Relaxed structures from a DFT study of an N vacancy near the interface of Si3N4 on the polar faces of Al0.25Ga0.75N

They can include metastable forms and reference structures, such as a clean host or a free molecule. Learned potentials proposed many of the starting structures, and made any amorphous part.

A periodic cell (Al20Ga55H21N145Si50, charge +1), relaxed in r2SCAN:
291
Lattice="11.4786 0 0 -0.4415 11.4701 0 -0.3003 -0.2072 23.7841" pbc="T T T"
H 7.277 10.29 0.016
N 10.245 1.186 0.506
N 0.083 6.567 0.601
N 9.209 4.395 0.687
N 7.031 1.964 0.789
N 3.877 2.694 0.834
N 0.792 3.495 0.847
N 6.127 5.014 0.793
N 10.601 9.651 0.827
N 4.359 11.042 0.773
N 3.132 5.784 0.94
N 8.34 7.353 0.915
N 5.276 8.021 0.918
N 2.157 8.87 0.863
N 1.677 0.392 0.956
N 7.507 10.4 0.995
Ga 8.781 2.482 1.249
Ga 10.178 7.83 1.342
Al 9.289 10.945 1.314
Ga 6.58 0.259 1.428
Ga 3.406 0.87 1.423
Al 0.45 1.654 1.372
Ga 5.724 3.17 1.401
Ga 10.985 4.83 1.425
Ga 1.829 7.024 1.405
Al 0.874 10.165 1.418
Ga 2.621 4.072 1.458
Ga 7.872 5.555 1.459
Al 4.791 6.251 1.46
Ga 7.021 8.614 1.541
Ga 3.933 9.309 1.5
N 9.254 10.923 3.234
N 0.39 1.74 3.283
N 8.817 2.504 3.26
N 10.991 4.822 3.333
N 10.128 7.825 3.301
N 0.886 10.061 3.331
N 6.555 0.194 3.375
N 3.521 0.941 3.378
N 5.688 3.309 3.361
N 2.602 4.043 3.409
N 7.851 5.536 3.38
N 4.844 6.317 3.38
N 1.762 7.095 3.393
N 3.921 9.308 3.426
N 6.973 8.599 3.451
Ga 1.716 0.431 3.916
Ga 10.125 1.23 3.938
Ga 7.023 2.004 3.929
Al 3.065 5.813 3.937
Ga 10.573 9.635 3.928
Ga 3.928 2.739 3.985
Ga 0.834 3.502 3.976
Ga 9.226 4.273 3.96
Al 6.109 5.046 3.974
Ga -0.01 6.591 3.999
Ga 8.356 7.331 3.979
Al 5.238 8.067 4.013
Al 2.16 8.843 4.001
Ga 7.482 10.422 3.964
Ga 4.368 11.132 4.03
N 1.713 0.456 5.895
N 10.118 1.226 5.894
N 7.002 1.958 5.903
N 3.908 2.746 5.932
N 0.792 3.538 5.933
N 9.266 4.297 5.911
N 6.118 5.042 5.863
N 3.012 5.838 5.862
N 8.349 7.356 5.918
N 5.204 8.126 5.894
N 2.178 8.846 5.904
N 10.556 9.646 5.883
N 7.439 10.452 5.92
N -0.017 6.551 5.954
N 4.381 11.126 5.987
Al 6.559 0.212 6.516
Ga 8.778 2.494 6.504
Ga 5.678 3.259 6.526
Ga 2.584 4.046 6.527
Al 10.996 4.794 6.527
Ga 7.885 5.553 6.492
Ga 4.785 6.319 6.516
Al 1.734 7.091 6.496
Ga 10.128 7.87 6.527
Ga 6.987 8.64 6.491
Al 3.903 9.363 6.517
Ga 0.851 10.144 6.545
Ga 9.233 10.916 6.526
Ga 3.467 0.964 6.563
Ga 0.406 1.732 6.561
N 6.539 0.223 8.422
N 8.765 2.504 8.448
N 10.993 4.787 8.43
N 7.827 5.559 8.433
N 1.728 7.099 8.392
N 6.941 8.631 8.442
N 3.919 9.334 8.412
N 3.429 1.013 8.538
N 0.434 1.702 8.543
N 5.626 3.299 8.489
N 2.615 4.015 8.492
N 4.824 6.328 8.482
N 10.106 7.916 8.475
N 0.862 10.201 8.525
N 9.232 10.925 8.479
Ga 9.194 4.311 9.02
Al 6.101 5.047 9.041
Ga -0.04 6.602 9.017
Ga 8.311 7.365 8.988
Al 5.214 8.102 9.017
Ga 7.446 10.421 9.027
Ga 4.31 11.138 9.041
Ga 10.1 1.246 9.099
Ga 6.979 2.015 9.056
Al 3.898 2.773 9.11
Ga 0.852 3.52 9.139
Ga 3.022 5.818 9.095
Ga 2.153 8.862 9.114
Al 1.73 0.456 9.184
Ga 10.576 9.702 9.168
N 6.108 5.039 10.938
N -0.045 6.645 10.943
N 8.311 7.404 10.914
N 5.195 8.119 10.923
N 10.079 1.316 11.049
N 7.017 2.008 11.019
N 3.888 2.797 11.026
N 9.16 4.318 10.953
N 7.456 10.431 10.987
N 4.263 11.058 10.992
N 1.711 0.46 11.141
N 0.818 3.509 11.148
N 2.96 5.855 11.052
N 2.169 8.81 11.092
N 10.578 9.768 11.186
Ga 6.482 0.196 11.483
Ga 10.94 4.859 11.5
Ga 10.076 7.928 11.548
Ga 6.966 8.638 11.459
Al 8.76 2.572 11.561
Ga 5.668 3.271 11.623
Ga 7.84 5.643 11.556
Ga 4.771 6.307 11.556
Al 3.902 9.291 11.615
Ga 3.512 0.991 11.681
Al 0.36 1.722 11.67
Al 1.646 7.071 11.663
Ga 9.166 11.036 11.713
Ga 2.586 4.09 11.838
Ga 0.947 10.11 11.911
N 6.261 -0.02 13.331
H 4.018 1.164 13.278
H 0.247 1.526 13.252
N 8.805 2.885 13.381
N 10.68 5.175 13.408
N 9.931 7.877 13.437
N 7.999 5.855 13.492
N 5.025 6.217 13.464
N 1.324 7.092 13.525
N 6.953 8.612 13.5
N 3.998 8.726 13.589
N 5.585 3.214 13.685
N 2.919 4.375 13.734
N 8.56 11.326 13.72
H -0.116 4.537 13.846
H 6.551 3.462 13.929
Si 9.018 4.547 13.899
N 1.577 9.74 13.882
Si -0.315 6.833 14.016
Si 8.379 7.479 14.029
H 4.082 9.651 14.036
Si 7.002 10.451 14.04
Si 5.408 7.735 14.1
H 0.464 2.704 14.248
Si 4.544 4.734 14.225
Si 5.64 1.328 14.29
H 9.338 10.914 14.288
Si 2.329 8.23 14.365
Si 8.75 1.583 14.536
N 0.533 3.379 15.025
Si 2.154 3.955 15.235
Si 0.988 10.483 15.237
N 7.184 1.498 15.262
N 1.708 0.692 15.462
N 10.744 10.668 15.527
N 9.082 4.263 15.552
N 4.834 0.584 15.695
N 10.091 1.742 15.659
N 10.897 6.762 15.713
N 8.352 7.916 15.714
N 6.736 10.287 15.716
N 3.38 2.852 15.778
N 5.564 7.74 15.825
Si 10.503 3.376 15.947
N 4.668 5.1 15.948
Si 0.002 0.823 16.084
N 2.789 7.764 16.057
Si 3.218 1.221 16.151
H 8.977 5.06 16.165
Si 6.529 0.32 16.363
Si 6.922 8.69 16.355
N 1.816 5.136 16.502
Si 4.25 6.792 16.494
Si 9.725 7.646 16.714
Si 0.248 5.688 16.811
N 1.2 9.673 16.838
Si 4.43 3.625 16.91
H 6.547 2.697 17.116
Si -0.407 10.223 17.167
N 10.88 4.174 17.383
N 5.646 2.589 17.582
Si 1.772 8.229 17.582
H 6.813 6.27 17.739
N -0.076 0.387 17.833
N 2.845 1.202 17.824
N 10.188 8.972 17.791
N 9.419 6.485 17.916
N 7.102 0.419 18.016
N 0.597 6.887 18.017
N 7.173 8.988 17.994
H 2.428 0.342 18.143
Si 2.569 5.335 18.115
N 3.359 3.872 18.198
N 3.842 6.532 18.152
Si 7.958 6.085 18.656
Si 7.527 10.559 18.717
Si 9.882 3.915 18.806
Si 2.623 2.525 18.877
Si 5.958 1.428 18.971
N 9.621 2.232 19.049
N 8.216 4.468 19.114
Si 10.712 6.588 19.105
Si 10.476 0.758 19.292
N 2.087 8.572 19.325
H 8.659 2.121 19.354
N 9.123 10.745 19.377
Si 6.738 8.341 19.541
Si 10.204 9.319 19.538
N 5.089 0.037 19.745
N 1.953 5.492 19.73
N 1.131 2.81 19.772
N 10.778 5.008 19.791
Si 4.451 6.61 19.859
N 5.132 8.192 19.953
N 5.429 5.05 20.097
N 7.636 7.007 20.09
N 3.721 2.33 20.154
N 6.342 2.602 20.22
N 10.13 7.755 20.194
N 6.814 9.974 20.159
Si 7.047 4.166 20.312
N 2.231 0.252 20.369
Si 0.802 4.438 20.374
Si 1.807 9.977 20.385
Si 2.233 7.08 20.456
N 0.068 9.874 20.485
Si 4.818 3.484 20.61
Si 4.957 9.878 20.604
Si 3.852 0.721 20.684
Si 1.172 1.487 20.959
H -0.275 10.708 20.979
N 11.04 0.872 21.078
Si 8.866 7.421 21.321
N 3.29 9.883 21.454
H 0.54 8.209 21.575
N 0.99 7.305 21.745
Si 7.398 10.181 21.779
N 8.417 0.364 22.043
N 7.383 4.388 22.04
N 0.711 4.74 22.109
N 8.376 8.834 22.117
N 9.623 6.048 22.241
N 5.655 10.188 22.247
N 4.521 3.695 22.294
N 4.156 0.921 22.36
H 7.616 0.876 22.43
Si 9.867 1.253 22.415
N 1.716 2.255 22.41
N 10.129 3.017 22.392
H 5.503 6.178 22.465
Si -0.089 6.191 22.587
Si 8.998 4.414 22.698
Si 5.793 4.771 22.828
Si 4.149 10.806 22.809
Si 3.474 2.401 22.889
Si 0.402 3.293 22.909
H 1.912 8.609 23.626
H 10.237 9.423 23.586
H 7.99 7.265 23.685
H 4.999 7.863 23.681

A periodic cell (Al20Ga55H21N145Si50, net moment 1 μB), relaxed in r2SCAN:
291
Lattice="11.4786 0 0 -0.4415 11.4701 0 -0.3003 -0.2072 23.7841" pbc="T T T"
H 7.234 10.328 0.027
N 10.205 1.174 0.501
N -0.006 6.588 0.563
N 9.137 4.384 0.663
N 6.983 1.969 0.786
N 6.08 5.034 0.765
N 2.116 8.875 0.836
N 10.559 9.659 0.82
N 4.326 11.059 0.818
N 3.807 2.698 0.875
N 0.718 3.484 0.874
N 3.082 5.786 0.934
N 8.291 7.362 0.919
N 5.232 8.03 0.9
N 1.639 0.394 0.956
N 7.466 10.413 1.007
Ga 8.737 2.478 1.24
Ga 10.122 7.843 1.339
Al 9.248 10.95 1.315
Al 0.401 1.645 1.383
Ga 5.679 3.185 1.387
Ga 10.914 4.841 1.407
Ga 7.822 5.565 1.441
Al 4.745 6.259 1.443
Ga 1.766 7.024 1.36
Al 0.834 10.167 1.413
Ga 6.548 0.274 1.451
Ga 3.359 0.872 1.457
Ga 2.554 4.083 1.466
Ga 6.977 8.624 1.534
Ga 3.892 9.309 1.498
N 9.227 10.929 3.23
N 0.36 1.74 3.287
N 8.789 2.51 3.25
N 5.661 3.321 3.349
N 10.953 4.835 3.314
N 10.097 7.837 3.292
N 0.86 10.065 3.321
N 6.533 0.206 3.386
N 3.492 0.947 3.395
N 2.568 4.054 3.408
N 7.821 5.543 3.362
N 4.816 6.326 3.362
N 1.728 7.104 3.359
N 6.943 8.61 3.442
N 3.894 9.313 3.42
Ga 1.687 0.434 3.922
Ga 10.094 1.235 3.939
Ga 6.997 2.018 3.931
Al 3.036 5.826 3.918
Ga 10.546 9.643 3.924
Ga 3.903 2.754 3.981
Ga 0.799 3.512 3.964
Ga 9.194 4.282 3.951
Al 6.083 5.056 3.964
Ga -0.038 6.602 3.982
Ga 8.327 7.339 3.968
Al 5.215 8.074 4.007
Al 2.135 8.847 3.989
Ga 7.458 10.428 3.966
Ga 4.348 11.138 4.033
N 6.112 5.052 5.848
N 3.004 5.85 5.839
N 1.702 0.465 5.887
N 10.102 1.234 5.888
N 6.994 1.971 5.898
N 3.904 2.761 5.922
N 0.781 3.552 5.914
N 9.255 4.309 5.897
N -0.026 6.564 5.931
N 8.34 7.366 5.901
N 5.2 8.136 5.883
N 2.171 8.855 5.887
N 10.541 9.657 5.87
N 7.431 10.463 5.913
N 4.379 11.137 5.98
Al 6.559 0.225 6.521
Ga 3.463 0.975 6.55
Ga 0.393 1.747 6.543
Ga 8.769 2.509 6.505
Ga 5.676 3.273 6.528
Ga 2.576 4.059 6.514
Al 10.989 4.809 6.511
Ga 7.877 5.568 6.49
Ga 4.78 6.327 6.504
Al 1.727 7.099 6.478
Ga 10.117 7.88 6.516
Ga 6.987 8.652 6.491
Al 3.902 9.374 6.508
Ga 0.838 10.15 6.532
Ga 9.22 10.923 6.533
N 6.559 0.242 8.423
N 8.777 2.524 8.443
N 11.007 4.804 8.403
N 7.837 5.576 8.425
N 1.738 7.105 8.363
N 6.966 8.647 8.43
N 3.94 9.351 8.394
N 3.441 1.026 8.507
N 0.437 1.722 8.506
N 5.646 3.312 8.486
N 2.627 4.025 8.475
N 4.842 6.335 8.458
N 10.116 7.927 8.454
N 0.859 10.208 8.496
N 9.23 10.933 8.48
Ga 9.215 4.337 9.012
Al 6.12 5.062 9.047
Ga -0.032 6.618 9.001
Ga 8.329 7.381 9.008
Al 5.245 8.11 8.998
Ga 4.329 11.163 9.038
Al 1.735 0.473 9.137
Ga 10.113 1.257 9.086
Ga 7.001 2.03 9.075
Al 3.916 2.779 9.096
Ga 0.859 3.536 9.121
Ga 3.042 5.832 9.077
Ga 2.167 8.872 9.07
Ga 7.447 10.429 9.07
Ga 10.576 9.706 9.167
N 9.216 4.353 10.931
N 6.142 5.054 10.945
N -0.014 6.665 10.917
N 8.36 7.413 10.918
N 5.246 8.122 10.873
N 1.708 0.478 11.045
N 10.11 1.327 11.022
N 7.072 2.039 11.045
N 3.93 2.799 10.997
N 2.995 5.872 11.023
N 2.201 8.826 11.025
N 7.46 10.446 11.032
N 4.295 11.094 10.975
N 0.845 3.523 11.125
N 10.583 9.772 11.179
Ga 6.495 0.22 11.544
Al 8.834 2.614 11.547
Ga 10.99 4.894 11.512
Al 3.954 9.309 11.514
Al 0.39 1.729 11.635
Ga 5.694 3.283 11.607
Ga 7.884 5.653 11.576
Ga 4.807 6.339 11.561
Al 1.674 7.092 11.611
Ga 10.115 7.927 11.597
Ga 7.002 8.631 11.558
Ga 3.487 0.995 11.698
Ga 9.177 11.059 11.719
Ga 2.631 4.093 11.779
Ga 0.97 10.146 11.807
H 0.327 1.495 13.221
H 3.622 1.133 13.258
N 9.09 2.98 13.337
N 6.198 0.179 13.386
N 10.831 5.243 13.441
N 4.093 8.817 13.424
N 8.095 5.78 13.499
N 5.009 6.245 13.474
N 1.388 7.173 13.474
N 9.995 7.842 13.492
N 6.998 8.325 13.45
N 9.161 0.065 13.728
N 2.979 4.344 13.653
N 1.624 9.855 13.712
N 5.636 3.288 13.75
H 4.227 9.772 13.794
H 6.598 3.611 13.924
H 0.02 4.569 13.854
Si 9.206 4.595 13.915
Si 8.396 7.438 14.006
Si -0.202 6.874 14.112
Si 5.47 7.773 14.075
Si 2.431 8.352 14.144
Si 4.559 4.781 14.208
H 0.536 2.66 14.292
H 9.421 11.003 14.294
Si 5.806 1.536 14.43
Si 7.096 11.311 14.388
Si 9.007 1.777 14.528
N 0.603 3.42 14.98
N 7.425 1.505 15.101
Si 2.187 4.014 15.133
Si 1.016 10.574 15.067
N 1.675 0.763 15.446
N 10.793 10.621 15.525
N 9.25 4.288 15.574
N 4.82 0.718 15.684
N 3.008 7.899 15.733
N 8.435 7.864 15.716
N 6.845 10.358 15.73
N 10.226 1.811 15.768
N 3.331 2.902 15.809
N 5.558 8.027 15.799
N 4.59 5.109 15.941
N -0.398 6.811 15.872
Si 10.685 3.451 16.009
Si 0.007 0.756 16.166
Si 3.168 1.282 16.151
H 9.058 5.053 16.209
N 1.919 5.378 16.202
Si 7.058 8.726 16.255
Si 3.355 6.297 16.462
Si 4.213 8.953 16.578
N 1.55 9.94 16.646
Si 5.449 11.071 16.581
Si 9.789 7.594 16.745
Si 4.384 3.647 16.934
H 6.362 2.395 16.959
Si 0.479 5.773 17.036
Si -0.146 10.118 17.129
N 11.073 4.213 17.46
N 5.609 2.604 17.615
H 6.714 6.121 17.655
N 2.783 1.271 17.821
N 10.408 8.894 17.771
N 0.027 0.261 17.871
N 9.326 6.435 17.926
N 6.895 0.264 17.985
N 7.124 8.939 17.962
N 3.729 6.586 18.148
H 2.342 0.43 18.163
N 3.317 3.978 18.225
H 8.766 1.989 18.445
N 0.541 6.694 18.518
Si 7.829 6.012 18.615
Si 3.673 8.224 18.682
Si 7.452 10.5 18.706
Si 9.965 3.85 18.841
Si 5.896 1.356 18.949
N 9.658 2.152 18.911
Si 2.616 2.595 18.883
N 8.23 4.409 19.115
Si 10.484 6.456 19.226
Si 10.467 0.671 19.257
Si 3.766 5.256 19.256
N 9.077 10.688 19.297
Si 6.535 8.295 19.486
Si 10.157 9.263 19.466
N 2.211 8.569 19.564
N 4.979 0.013 19.762
N 1.154 2.847 19.82
N 10.771 4.893 19.936
N 4.878 8.412 19.856
N 5.292 4.704 19.993
Si 1.511 7.045 19.964
N 7.384 6.929 20.058
N 3.681 2.259 20.162
Si 7.007 4.006 20.237
N 2.314 5.519 20.212
N 9.843 7.746 20.151
N 6.776 9.907 20.176
N 6.399 2.381 20.275
N 2.131 0.21 20.412
Si 0.914 4.456 20.491
N 0.005 9.785 20.486
Si 1.759 9.945 20.555
Si 4.932 9.983 20.649
Si 3.746 0.652 20.734
Si 4.892 3.193 20.749
N 10.985 0.856 21.036
Si 1.116 1.487 20.964
H -0.361 10.617 20.969
Si 8.634 7.371 21.305
H 0.133 8.15 21.433
N 0.613 7.252 21.508
N 3.242 9.982 21.575
Si 7.341 10.13 21.794
N 8.398 0.293 22.045
N 7.282 4.311 21.982
N 0.618 4.734 22.204
N 9.452 6.002 22.218
N 8.208 8.737 22.195
N 5.619 10.246 22.276
H 7.583 0.827 22.365
N 4.092 0.945 22.395
Si 9.815 1.222 22.392
N 1.635 2.248 22.435
N 10.047 2.976 22.393
N 4.512 3.602 22.359
H 5.408 6.128 22.353
Si -0.271 6.162 22.547
Si 8.89 4.363 22.664
Si 5.731 4.757 22.797
Si 3.388 2.392 22.942
Si 0.307 3.272 22.943
Si 4.113 10.849 22.868
H 1.893 8.65 23.6
H 10.203 9.426 23.58
H 7.947 7.311 23.692
H 4.956 7.872 23.663

A periodic cell (Al20Ga55H21N145Si50, net moment 1 μB), relaxed in r2SCAN:
291
Lattice="11.4786 0 0 -0.4415 11.4701 0 -0.3003 -0.2072 23.7841" pbc="T T T"
H 7.263 10.301 0.014
N 10.25 1.191 0.503
N 0.089 6.57 0.597
N 9.213 4.397 0.684
N 7.034 1.968 0.782
N 3.881 2.698 0.825
N 0.798 3.498 0.844
N 6.133 5.018 0.785
N 10.602 9.655 0.822
N 4.363 11.045 0.771
N 3.137 5.79 0.931
N 8.342 7.357 0.91
N 5.279 8.026 0.912
N 2.16 8.875 0.856
N 1.679 0.396 0.95
N 7.508 10.405 0.992
Ga 8.784 2.485 1.247
Ga 10.181 7.833 1.337
Al 9.29 10.951 1.309
Ga 6.581 0.266 1.428
Ga 3.408 0.876 1.418
Al 0.453 1.658 1.371
Ga 5.728 3.175 1.396
Ga 10.989 4.833 1.422
Ga 1.833 7.028 1.402
Al 0.876 10.169 1.413
Ga 2.627 4.077 1.452
Ga 7.876 5.558 1.455
Al 4.795 6.254 1.454
Ga 7.024 8.618 1.538
Ga 3.935 9.313 1.496
N 9.252 10.929 3.227
N 0.389 1.746 3.278
N 8.816 2.511 3.254
N 10.99 4.829 3.328
N 10.128 7.83 3.294
N 0.886 10.066 3.324
N 6.554 0.202 3.371
N 3.521 0.948 3.371
N 5.689 3.317 3.354
N 2.604 4.05 3.401
N 7.851 5.542 3.375
N 4.844 6.323 3.374
N 1.763 7.099 3.386
N 6.973 8.606 3.445
N 3.92 9.314 3.42
Ga 1.716 0.437 3.914
Ga 10.123 1.237 3.936
Ga 7.021 2.012 3.93
Al 3.066 5.819 3.937
Ga 10.571 9.641 3.924
Ga 3.928 2.746 3.983
Ga 0.835 3.509 3.973
Ga 9.226 4.278 3.96
Al 6.109 5.052 3.974
Ga -0.01 6.597 3.998
Ga 8.356 7.337 3.978
Al 5.237 8.074 4.01
Al 2.161 8.848 3.997
Ga 7.48 10.429 3.965
Ga 4.367 11.14 4.029
N 1.709 0.464 5.886
N 10.109 1.235 5.886
N 6.996 1.967 5.898
N 3.906 2.756 5.924
N 0.79 3.55 5.924
N 9.263 4.303 5.907
N 6.114 5.051 5.859
N 3.009 5.845 5.857
N -0.02 6.559 5.95
N 8.346 7.364 5.912
N 5.201 8.137 5.888
N 2.177 8.851 5.895
N 10.55 9.652 5.873
N 7.434 10.461 5.917
N 4.378 11.136 5.979
Al 6.554 0.224 6.521
Ga 8.768 2.501 6.511
Ga 5.674 3.267 6.536
Ga 2.583 4.053 6.532
Al 10.993 4.801 6.529
Ga 7.882 5.561 6.494
Ga 4.781 6.33 6.519
Al 1.732 7.098 6.499
Ga 10.123 7.877 6.529
Ga 6.983 8.649 6.494
Al 3.901 9.375 6.519
Ga 0.847 10.148 6.538
Ga 9.228 10.923 6.526
Ga 3.463 0.975 6.566
Ga 0.398 1.743 6.551
N 6.532 0.239 8.421
N 10.986 4.795 8.428
N 7.823 5.568 8.428
N 1.724 7.107 8.391
N 6.937 8.641 8.44
N 3.913 9.351 8.408
N 3.417 1.027 8.526
N 0.419 1.718 8.517
N 8.749 2.513 8.451
N 5.62 3.311 8.491
N 2.612 4.022 8.49
N 4.817 6.348 8.475
N 10.1 7.921 8.472
N 0.853 10.199 8.504
N 9.226 10.932 8.473
Ga 9.186 4.318 9.027
Al 6.093 5.064 9.044
Ga -0.044 6.61 9.021
Ga 8.305 7.373 8.996
Al 5.206 8.123 9.024
Ga 7.436 10.435 9.033
Ga 10.092 1.256 9.097
Ga 6.962 2.026 9.091
Al 3.894 2.779 9.136
Ga 0.85 3.526 9.142
Ga 3.019 5.824 9.104
Ga 2.151 8.873 9.117
Ga 4.299 11.16 9.06
Al 1.71 0.463 9.159
Ga 10.571 9.709 9.17
N 6.1 5.082 10.92
N -0.047 6.649 10.945
N 8.307 7.409 10.92
N 5.19 8.157 10.926
N 10.059 1.325 11.038
N 3.887 2.811 11.035
N 9.152 4.321 10.959
N 7.452 10.442 10.982
N 4.248 11.091 10.993
N 1.631 0.447 11.064
N 6.994 2.018 11.055
N 0.814 3.512 11.144
N 2.959 5.864 11.052
N 2.169 8.822 11.091
N 10.564 9.759 11.181
Ga 6.461 0.195 11.521
Ga 10.939 4.859 11.499
Ga 6.966 8.652 11.466
Al 8.743 2.573 11.57
Ga 7.824 5.646 11.559
Ga 4.768 6.344 11.56
Ga 10.071 7.927 11.558
Al 3.9 9.338 11.63
Al 0.346 1.719 11.654
Ga 5.649 3.32 11.689
Al 1.65 7.079 11.662
Ga 9.163 11.042 11.702
Ga 3.424 0.998 11.763
Ga 2.598 4.086 11.855
Ga 0.938 10.129 11.891
H 0.236 1.512 13.238
N 5.84 11.257 13.349
H 4.33 1.33 13.403
N 8.834 2.866 13.389
N 10.699 5.161 13.413
N 9.937 7.857 13.448
N 8.012 5.83 13.493
N 4.968 6.341 13.466
N 1.336 7.094 13.524
N 6.996 8.586 13.515
N 5.627 3.545 13.625
N 3.99 8.806 13.609
N 2.924 4.415 13.748
N 8.598 11.314 13.715
H -0.093 4.523 13.839
H 6.581 3.768 13.9
Si 9.036 4.526 13.898
N 1.547 9.732 13.88
Si -0.298 6.823 14.018
Si 8.387 7.443 14.038
H 4.049 9.739 14.039
Si 5.397 7.817 14.115
Si 7.084 10.381 14.058
Si 4.569 4.824 14.192
Si 5.61 1.111 14.296
H 0.485 2.682 14.26
H 9.394 10.926 14.275
Si 2.333 8.242 14.362
Si 8.75 1.565 14.537
N 0.561 3.35 15.043
N 7.168 1.437 15.242
Si 2.192 3.933 15.232
Si 0.991 10.479 15.24
N 1.731 0.677 15.49
N 10.75 10.671 15.533
N 9.101 4.254 15.554
N 10.092 1.733 15.678
N 10.923 6.748 15.718
N 8.366 7.865 15.73
N 6.838 10.257 15.745
N 4.857 0.442 15.791
N 3.418 2.817 15.776
N 5.562 7.774 15.843
N 4.664 5.127 15.945
Si 10.522 3.366 15.95
Si 0.019 0.823 16.096
N 2.788 7.76 16.06
Si 3.257 1.186 16.177
H 8.998 5.056 16.16
Si 6.559 0.255 16.379
Si 6.954 8.66 16.377
N 1.838 5.109 16.518
Si 4.256 6.799 16.494
Si 9.748 7.623 16.717
Si 0.274 5.675 16.817
N 1.2 9.661 16.841
Si 4.464 3.624 16.88
H 6.515 2.576 16.978
Si -0.402 10.213 17.166
N 10.892 4.176 17.386
N 5.679 2.586 17.564
Si 1.78 8.221 17.578
H 6.82 6.269 17.746
N -0.063 0.368 17.846
N 2.851 1.195 17.844
N 10.194 8.962 17.793
N 9.429 6.476 17.927
N 7.152 0.42 18.029
N 0.603 6.882 18.024
N 7.197 8.971 18.016
Si 2.606 5.317 18.113
H 2.402 0.348 18.156
N 3.412 3.862 18.199
N 3.853 6.537 18.159
Si 7.967 6.077 18.659
Si 7.553 10.544 18.731
H 8.67 2.033 18.766
Si 9.896 3.908 18.81
Si 2.64 2.529 18.872
Si 5.984 1.43 18.957
N 9.632 2.22 19.034
N 8.225 4.456 19.107
Si 10.723 6.578 19.108
Si 10.487 0.753 19.298
N 2.097 8.567 19.327
N 9.142 10.733 19.392
Si 10.223 9.31 19.538
Si 6.752 8.331 19.558
N 5.105 0.043 19.741
N 1.97 5.479 19.724
N 1.135 2.808 19.762
N 10.787 4.997 19.801
Si 4.463 6.61 19.859
N 5.145 8.19 19.966
N 5.442 5.054 20.102
N 7.648 6.994 20.101
N 3.701 2.339 20.18
N 6.325 2.601 20.214
N 10.144 7.747 20.198
N 6.826 9.969 20.169
Si 7.061 4.146 20.306
N 2.243 0.244 20.377
Si 0.816 4.432 20.371
Si 2.245 7.073 20.447
Si 1.821 9.971 20.388
N 0.082 9.864 20.497
Si 4.816 3.492 20.601
Si 4.971 9.88 20.605
Si 3.865 0.725 20.678
Si 1.187 1.487 20.953
H -0.261 10.699 20.987
N 11.052 0.88 21.072
Si 8.879 7.414 21.323
N 3.306 9.881 21.456
H 0.552 8.201 21.567
N 1.002 7.297 21.74
Si 7.411 10.176 21.786
N 7.394 4.375 22.035
N 8.43 0.355 22.051
N 0.725 4.737 22.108
N 8.386 8.825 22.123
N 9.634 6.043 22.242
N 4.528 3.702 22.29
N 5.667 10.189 22.252
N 4.169 0.922 22.357
H 7.628 0.87 22.432
Si 9.874 1.256 22.406
N 1.723 2.253 22.408
N 10.139 3.018 22.392
H 5.526 6.182 22.461
Si -0.078 6.187 22.584
Si 9.007 4.411 22.694
Si 5.804 4.772 22.818
Si 4.159 10.809 22.807
Si 3.484 2.404 22.879
Si 0.41 3.291 22.907
H 1.915 8.613 23.619
H 10.235 9.425 23.58
H 7.992 7.274 23.681
H 5.001 7.867 23.675
